Calculated properties

compound & symmetry & case & functional & remark & result \\
\hline
S-modified Cu(110) (16.7 S nm⁻² added to the bare surface) & - & recoil ejection of S from the surface, kick along the outward normal to the S atom, which has 4 S-Cu bonds to the surface and is outermost, 0.72 nm² cell at 0 K, one trajectory after a recoil of 5.734 eV & r2SCAN molecular dynamics & - & restoring force F acting on the recoiling S atom at 129.6 fs 0.26 eV/Å \\
the gas-phase addition WO2Cl2 + GeH4 → W(GeH3O)(OH)Cl2 & - & - & r2SCAN-D4//ωB97X-D3(BJ) & not checked against measurements; strong spin-orbit coupling is left out & molar reaction enthalpy ΔrH at T = 298 K 102.7 kJ mol⁻¹ \\
I-Si(100) surface (2×1, 1 I on each dimer atom) & - & etch step (*Si)2(*SiI)SiI + HCl(g) → (*Si)2SiICl + *SiHI (HCl breaking the Si-Si dimer bond), 1.18 nm² cell & rev-vdW-DF2//r2SCAN+rVV10 & r2SCAN+rVV10 missed its lab check on barriers; includes the strain of a crowded layer & activation barrier relative to the adsorbed reactants 2.31 eV; ΔETS vs. isolated reactants 2.10 eV; activation energy of the reverse reaction 1.13 eV \\
reaction 5 Mo((CH3)3CN)2(N(CH3)2)2(g) + 3/2 Si2Cl6(g) → Mo5Si3(s) + 10 CH3C(CH2)CH3(g) + 10 CH3NCH2(g) + 11/2 H2(g) + 5 N2(g) + 9 HCl(g) & - & - & r2SCAN+rVV10//rev-vdW-DF2 & this method missed its lab check, putting depositions too far uphill & reaction energy from total electronic energies 25.41 eV; ΔrG at 200 °C, pi = 1 bar for every gas -1.75 eV; ΔrG at 300 °C, pi = 1 bar for every gas -6.61 eV; ΔrG at 400 °C, pi = 1 bar for every gas -11.48 eV \\
Pca2₁ HfO2 with 6.25% Sn on the cation sites & - & clamped to the polar phase's (111) plane at -2% biaxial strain, in its own lowest orientation, one quasi-random Hf30Sn2O64 cell & DFT (PBEsol) & not checked against measurements & minimum pseudocubic lattice parameter 4.987 Å; median of the three pseudocubic lattice parameters 5.003 Å; longest pseudocubic lattice constant 5.188 Å \\
hexagonal TaN & P-62m & manganese on the nitrogen site & RPBE on r2SCAN geometries & not checked against measurements; may not be converged with the cell's size & Mn impurity formation energy, referenced to bulk Mn and N2 6.11 eV \\
amorphous In-Ga-Zn oxide (In:Ga:Zn = 5:1:3) & - & O atom (bonded to 1 In, 1 Ga and 1 Zn; 3.23 Å from the defect) at interstitial H (charge +1; as a hydroxyl; nearest metals Ga at 2.5 Å, In at 2.6 Å, In at 2.6 Å, In at 2.9 Å and In at 3.1 Å) & LAK on r2SCAN geometries & such values missed their lab check; a learned potential made the glass & C_Q(¹⁷O) 4.72 MHz \\
cubic BAs & F-43m & under a constant hydrostatic pressure of 4 GPa, in tension along [100], other stresses relaxed, stress and strain counted from the hydrostatic state & r2SCAN meta-GGA & - & lateral strain ε_lat normal to the plane containing the load axis and [010] at 1% longitudinal tensile strain -0.2 %; lateral strain ε_lat normal to the plane containing the load axis and [010] at 2.5% longitudinal tensile strain -0.5 %; lateral strain ε_lat normal to the plane containing the load axis and [010] at 5% longitudinal tensile strain -0.9 %; lateral strain ε_lat normal to the plane containing the load axis and [010] at 7.5% longitudinal tensile strain -1.2 %; lateral strain ε_lat normal to the plane containing the load axis and [010] at 10% longitudinal tensile strain -1.4 %; lateral strain ε_lat normal to the plane containing the load axis and [010] at 12.5% longitudinal tensile strain -1.6 % \\
substitutionally Ce-doped MgZnO2 (Pmc21, 6.25% of Mg sites, 1.3×10²¹ cm⁻³) & - & ordered alloy, periodic array of neutral dopants, at the undoped r2SCAN lattice, no spin-orbit coupling & TASK on r2SCAN geometries & the same calculation in HSE06 missed its lab check & Fermi energy EF above the valence-band maximum (VBM) 4.681 eV; shift of the absorption edge to higher energy 0.911 eV \\
tetragonal Ta4N5 & I4/m & additional atom of indium, having taken the site of one Ta, which it pushed off & r2SCAN meta-GGA & - & Bader charge on In 1.78 e; μ(In) 0 Bohr magnetons; V_rel 12.6 Å^3; minimum In-N distance 2.18 Å \\
tetragonal ZrO2 & P4_2/nmc & beryllium on the zirconium site & r2SCAN with HSE06 band edges & such peaks were too low in GaN & PL band maximum ħω_max for radiative capture of a CBM electron in charge state +3 2.94 eV \\
gaseous RuF & - & name: ruthenium monofluoride & binary-encounter-Bethe (BEB) theory on G0W0 levels//ωB97X-D3(BJ) & not checked against measurements & 8 eV total electron ionisation (EI) cross-section 0.00763 Å²; 10 eV total electron ionisation (EI) cross-section 0.405 Å²; 12 eV total electron ionisation (EI) cross-section 1.12 Å²; 15 eV total electron ionisation (EI) cross-section 2.35 Å²; 20 eV total electron ionisation (EI) cross-section 4.13 Å²; 30 eV total electron ionisation (EI) cross-section 6.27 Å² \\
isolated slab with 6 metal-atom layers built from bulk P21/c Hf0.5Zr0.5O2 in the (001) orientation & - & Hf and Zr in alternate planes, 2×1 cell, bare, doped with 1 Ce for Hf per 53 Å² cell, dopants in the second cation layer at the face with the lower vacuum level before doping & PBEsol on r2SCAN+rVV10 geometries & the same calculation in r2SCAN+rVV10 missed its lab check & segregation energy per Ce atom from the film center, negative if favored -0.058 eV per Ce \\
Si dangling bond (backed by three Si) with added SH near the interface of nitrided SiO2 on Si(001) & - & 1.4 Å into the Si from interface 1 & r2SCAN meta-GGA & one site in one model; shallow levels aren't counted; a lower structure may be missing; its depth differs with its charge & stable charge state throughout the Si band gap 0.00 e \\
hydroxylated monoclinic HfO2(-111), with 2.3 terminal OH and 2.3 bridging OH per nm² & - & reaction O-H* + WCl5 → O-WCl4* + HCl (first ligand exchange), 1.31 nm² cell & transition-state theory on r2SCAN+rVV10 & this method missed its lab check on barriers; a higher saddle may lie on the way; other bonds change too & lg(k/s⁻¹), adsorbed state → TS, at 100 °C -4.9; lg(k/s⁻¹), adsorbed state → TS, at 200 °C -1.0; lg(k/s⁻¹), adsorbed state → TS, at 300 °C 1.5; lg(k/s⁻¹), adsorbed state → TS, at 400 °C 3.3 \\
hexagonal MoP & P-6m2 & vacancy-mediated migration of germanium, on Mo's site, paired with a vacancy of Mo, rich limits set by the pure elements or spontaneous vacancies, ignoring other compounds & r2SCAN meta-GGA & this method missed its lab check; a structure wasn't relaxed in its final electronic state; an upper bound; diffusion in real samples may be far faster & diffusion activation energy at the equilibrium vacancy concentration under Mo-rich conditions 5.73 eV; diffusion activation energy at the equilibrium vacancy concentration under P-rich conditions 4.32 eV \\